Calculated properties

crystal  system  theory  remark  shortest axis of the pseudocubic unit cell [angstrom]  intermediate pseudocubic lattice parameter [angstrom]  longest pseudocubic lattice constant [angstrom]
Sr:Hf0.75Zr0.25O2 in the antipolar Pbca phase, 6.25 cation% Sr, with compensating V_O on 3.12% of O sites  stress-free, Hf23Zr7Sr2O62 SQS supercell, one configuration  r2SCAN+rVV10  not checked against measurements  5.003  5.105  5.259
Hf0.5Zr0.5O2, polar orthorhombic phase (Pca21)  film constrained in plane to the (101) net of the polar phase, biaxially strained by 0%, own lowest-energy orientation, alloy modeled by one Hf16Zr16O64 SQS  r2SCAN+rVV10  not checked against measurements  5.040  5.063  5.250
orthorhombic antipolar ZrO2 (space group No. 61, Pbca) containing uncompensated oxygen vacancies on 1.56% of the O sublattice  epitaxially constrained to the polar phase's -2% biaxially strained (001) plane, in its own most stable orientation, Zr32O63 cell  r2SCAN  not checked against measurements  4.971  5.178  5.273
In:HfO2 in the antipolar Pbca phase, 6.25 cation% In, with compensating V_O on 1.56% of O sites  film constrained in plane to the (111) net of the polar phase, biaxially strained by +2%, own lowest-energy orientation, alloy modeled by one Hf30In2O63 SQS  r2SCAN  not checked against measurements  5.076  5.098  5.279
tetragonal (P42/nmc) Hf0.75Zr0.25O2 doped with 6.25 at.% Ge (cation basis)  stress-free, Hf23Zr7Ge2O64 SQS supercell, one configuration  LDA  not checked against measurements  4.999  5.008  5.109
(Al, Ta):Hf0.5Zr0.5O2, antipolar orthorhombic Pbca, Al/(all cations) = 6.25%, Ta/(all cations) = 6.25%  film constrained in plane to the (001) net of the polar phase, biaxially strained by 0%, own lowest-energy orientation, alloy modeled by one Hf14Zr14Al2Ta2O64 SQS  r2SCAN  not checked against measurements  4.983  5.010  5.274
Ba:Hf0.5Zr0.5O2 in the antipolar Pbca phase, 3.12 cation% Ba, with compensating V_O on 1.56% of O sites  film constrained in plane to the (111) net of the polar phase, biaxially strained by +2%, own lowest-energy orientation, alloy modeled by one Zr16Hf15BaO63 SQS  LDA  not checked against measurements  5.034  5.086  5.259
Tm:Hf0.5Zr0.5O2 in the antipolar Pbca phase, 12.5 cation% Tm, with compensating V_O on 3.12% of O sites  stress-free, Hf14Zr14Tm4O62 SQS supercell, one configuration  PBEsol  not checked against measurements  5.049  5.112  5.244
O-deficient, Ho-doped monoclinic HfO2 (P21/c), 6.25% of cation sites holding Ho and 1.56% of O sites empty for charge neutrality  stress-free, Hf30Ho2O63 SQS supercell, one configuration  r2SCAN+rVV10  not checked against measurements  5.128  5.188  5.292
Ce-doped antipolar orthorhombic Pbca Hf0.5Zr0.5O2 with 12.5% of the cation sites occupied by Ce  film constrained in plane to the (001) net of the polar phase, biaxially strained by +2%, own lowest-energy orientation, alloy modeled by one Hf14Zr14Ce4O64 SQS  r2SCAN  not checked against measurements  5.004  5.207  5.411
O-deficient, Ga-doped monoclinic Hf0.75Zr0.25O2 (P21/c), 12.5% of cation sites holding Ga and 3.12% of O sites empty for charge neutrality  stress-free, Hf21Zr7Ga4O62 SQS supercell, one configuration  PBEsol  not checked against measurements  5.109  5.118  5.300
non-polar Pbcn phase of HfO2 with 12.5% of the cations replaced by Al and 6.25% by W  stress-free, Hf26Al4W2O64 SQS supercell, one configuration  LDA  not checked against measurements  4.818  5.075  5.572
polar o-Hf0.5Zr0.5O2 co-doped on the cation sublattice with Y (6.25%) and Ta (6.25%)  film constrained in plane to the (001) net of the polar phase, biaxially strained by -2%, own lowest-energy orientation, alloy modeled by one Hf14Zr14Y2Ta2O64 SQS  r2SCAN  not checked against measurements  4.960  5.167  5.290
monoclinic HfO2, space group P21/c, with Sr on 6.25% and Ta on 12.5% of cation sites  stress-free, Hf26Ta4Sr2O64 SQS supercell, one configuration  r2SCAN+rVV10  not checked against measurements  5.113  5.198  5.262
t-phase HfO2 (space group P42/nmc) with 6.25 cation% Y and 6.25 cation% V  stress-free, Hf28Y2V2O64 SQS supercell, one configuration  r2SCAN  not checked against measurements; the tetragonal cell is distorted, and is tetragonal only on average  5.071  5.087  5.221
t-phase HfO2 (space group P42/nmc) with 9.38 cation% Ga and 9.38 cation% V  stress-free, Hf26Ga3V3O64 SQS supercell, one configuration  PBEsol  not checked against measurements; the tetragonal cell is distorted, and is tetragonal only on average  5.007  5.035  5.252
monoclinic HfO2, space group P21/c, with Ba on 3.12% and W on 3.12% of cation sites  stress-free, Hf30BaWO64 SQS supercell, one configuration  LDA  not checked against measurements  5.068  5.163  5.204
Pca2₁ Hf0.5Zr0.5O2 with 6.25% Ca on cation sites, compensated by vacancies on 3.12% of O sites  film constrained in plane to the (001) net of the polar phase, biaxially strained by 0%, own lowest-energy orientation, alloy modeled by one Hf15Zr15Ca2O62 SQS  r2SCAN+rVV10  not checked against measurements  5.045  5.104  5.257
Pca2₁ Hf0.5Zr0.5O2 with 6.25% Er on cation sites, compensated by vacancies on 1.56% of O sites  film constrained in plane to the (001) net of the polar phase, biaxially strained by 0%, own lowest-energy orientation, alloy modeled by one Hf15Zr15Er2O63 SQS  PBEsol  not checked against measurements  5.049  5.083  5.252
non-polar orthorhombic Hf0.75Zr0.25O2 (space group Pbcn) doped with 12.5 cat.% Sc and charge-balanced by oxygen vacancies on 3.12% of oxygen sites  stress-free, Hf21Zr7Sc4O62 SQS supercell, one configuration  r2SCAN  not checked against measurements  4.946  5.229  5.686
monoclinic Hf0.5Zr0.5O2, space group P21/c, with Sc on 12.5% and Mo on 6.25% of cation sites  stress-free, Hf13Zr13Sc4Mo2O64 SQS supercell, one configuration  LDA  not checked against measurements  5.044  5.143  5.196
antipolar orthorhombic (Pbca) HfO2 with Y on 6.25% of the cation sites and Ta on 6.25% of the cation sites  clamped to the polar phase's (001) plane at +2% biaxial strain, in its own lowest orientation, one quasi-random Hf28Y2Ta2O64 cell  r2SCAN+rVV10  not checked against measurements  4.927  5.131  5.343
antipolar orthorhombic (Pbca) HfO2 with S on 3.12% of the anion sites  unstrained Hf32O62S2 supercell  r2SCAN+rVV10  not checked against measurements  5.019  5.073  5.260
non-polar Pbcn phase of HfO2 with 12.5% of the cations replaced by Sc and 6.25% by Mo  stress-free, Hf26Sc4Mo2O64 SQS supercell, one configuration  r2SCAN  not checked against measurements  4.885  5.207  5.743
polar orthorhombic HfO2 with Ce substituting for 12.5% of the cations  film constrained in plane to the (001) net of the polar phase, biaxially strained by 0%, own lowest-energy orientation, alloy modeled by one Hf28Ce4O64 SQS  PBEsol  not checked against measurements  5.071  5.103  5.266
t-phase Hf0.5Zr0.5O2 (space group P42/nmc) with 6.25 cation% Y and 3.12 cation% W  stress-free, Zr15Hf14Y2WO64 SQS supercell, one configuration  HSE06  not checked against measurements  5.084  5.102  5.196
Pca2₁ ZrO2 with 6.25% Nd on cation sites, compensated by vacancies on 1.56% of O sites  film constrained in plane to the (001) net of the polar phase, biaxially strained by -2%, own lowest-energy orientation, alloy modeled by one Zr30Nd2O63 SQS  r2SCAN  not checked against measurements  4.994  5.205  5.332
monoclinic (P21/c) Hf0.5Zr0.5O2 with N on 3.12% of the anion sites and F on 3.12% of the anion sites  stress-free, Hf16Zr16O60N2F2 SQS supercell, one configuration  LDA  not checked against measurements  5.085  5.154  5.246
Al:ZrO2 in the antipolar Pbca phase, 12.5 cation% Al, with compensating V_O on 3.12% of O sites  film constrained in plane to the (001) net of the polar phase, biaxially strained by +2%, own lowest-energy orientation, alloy modeled by one Zr28Al4O62 SQS  PBEsol  not checked against measurements  4.922  5.120  5.329
antipolar orthorhombic (Pbca) ZrO2 with Ho on 12.5% of the cation sites and compensating vacancies on 3.12% of the O sites  stress-free, one quasi-random Zr28Ho4O62 cell  LDA  not checked against measurements  5.048  5.091  5.190
(Sr, W):Hf0.5Zr0.5O2, antipolar orthorhombic Pbca, Sr/(all cations) = 6.25%, W/(all cations) = 6.25%  stress-free, Hf14Zr14Sr2W2O64 SQS supercell, one configuration  r2SCAN+rVV10  not checked against measurements  5.042  5.096  5.247
Gd:ZrO2 in the antipolar Pbca phase, 12.5 cation% Gd, with compensating V_O on 3.12% of O sites  film constrained in plane to the (001) net of the polar phase, biaxially strained by 0%, own lowest-energy orientation, alloy modeled by one Zr28Gd4O62 SQS  LDA  not checked against measurements  5.064  5.089  5.228